First-principles data

compound & space group & case & theory & remark & result & observed \\
\hline
HfTe2 & P-3m1 & sheet, 1 layer & revPBE & - & calculated bandgap 0.00 eV & - \\
α-PbO & P4/nmm & sheet, 4 layers & LAK & - & calculated bandgap 1.85 eV & bulk PbO (litharge (α, tetragonal), P4/nmm): band gap 1.9 eV \\
orthorhombic MgZn$_2$O$_3$ (010) & Imm2 & 4.9 Å thick & GGA-PBE & - & conduction band minimum below the vacuum level 3.97 eV & - \\
tetragonal Cu$_3$Si (tricopper silicide) & I4/mmm & - & PET-MAD-S 1.6 (machine-learned potential) & - & average volume per atom 11.6 Å3/atom & - \\
TiO2(B) & C2/m & (100) surface, 11.5 Å film & PBEsol+U & doubtful: it includes the strain energy of another functional's geometry & specific surface energy 0.94 J/m2 & TiO2 (rutile, P42/mnm): mean surface energy 2.2 J/m² (anhydrous surface) \\
CsNiCl3 & P63/mmc & (11-20) surface, 14.2 Å film & GGA-PBEsol & - & magnetic moment 0.40 μB/atom & - \\
In2S3 & R-3c & (0001) surface, 11.7 Å film & GGA-PBEsol & - & conduction band minimum below the vacuum level 5.93 eV & - \\
alpha-quartz germanium(IV) oxide (0001) & P3$_2$21 & 9.5 Å thick & GGA-PBE & doubtful: it includes the strain energy of another functional's geometry & specific surface energy 0.69 J/m2 & - \\
RuS2 & Pnnm & (100) surface, 11.3 Å film & GGA-PBEsol & - & vacuum work function 4.97 eV & - \\
Pb4SnSe3Te2 & R3m & (11-20) surface, 8.9 Å film & HSEsol & - & conduction band minimum below the vacuum level 3.66 eV & - \\
MnSb4 & C2/m & (110) surface, 3.9 Å film & GGA-PBE & - & mean density of states in a window of roughly ±0.2 eV centred on E$_F$ 0.568 states/eV per atom; spin polarization P close to the Fermi level -19.73 %; largest atomic spin magnetic moment 3.702 μ_B & - \\
triclinic Al$_5$AsP$_2$Sb$_2$ & P1 & - & WC & - & harmonic average of the effective mass of holes over crystal directions 0.280 m₀ & - \\
alpha-dibismuth triselenide & - & nanosheet, 1-layer & PBE+D3 & - & conduction band minimum below the vacuum level 5.09 eV & - \\
monoclinic Na$_3$BN$_2$ & P2$_1$/c & $\mathrm{B_{i}}^{0}$, 24-site supercell, all Δμ = 0 relative to the elemental phases & TPSS & doubtful: it includes the strain energy of another functional's geometry & defect formation enthalpy ΔH$_f$ 2.83 eV & - \\
YScInN3 & Imm2 & - & GGA-PBE & - & Θ$_D$ (elastic) 552.4 K & - \\
trigonal Cs$_2$LiGaH$_6$ & P$\bar{3}$m1 & - & HSE06+D3(BJ) & - & calculated bandgap 2.73 eV & - \\
Ta2NbC3 & Immm & (010) surface, 9.0 Å film & GGA-PBE & - & specific surface energy 1.51 J/m2 & - \\
Cd3ZnTeS3 & R3m & - & HSE06@PBE & - & calculated bandgap 1.68 eV & - \\
orthorhombic WMo$_2$ (001) & Fmmm & 19.9 Å thick & GGA-PBEsol & - & vacuum work function 4.66 eV & - \\
Cu3Al2 & - & (001) film, about 10 Å thick ({103} on the underlying tetragonal axes), with Co for the outermost Al & GGA-PBEsol & - & calculated bandgap 0.00 eV & - \\
rhombohedral SrNb$_3$C$_6$ & R3m & - & GGA-PBE & - & E$_f$ 0.09 eV atom⁻¹ & - \\
Ta4C3N & Fmm2 & - & PET-MAD-S 1.6 (machine-learned potential) & - & B$_0$ 235 GPa & - \\
RuB2 & - & (100) film, about 7 Å thick, with Co for the outermost Ru & GGA-PBEsol & - & mean density of states in a window of roughly ±0.2 eV centred on E$_F$ 0.409 states/eV per atom & - \\
monoclinic TaNbO$_5$ & Pm & $\mathrm{N_{O}}$ (next to 2 Ta), 1 out of 20 & GGA-PBEsol & - & net spin magnetic moment per cell 1 μ_B; largest atomic spin magnetic moment 0.557 μ_B & - \\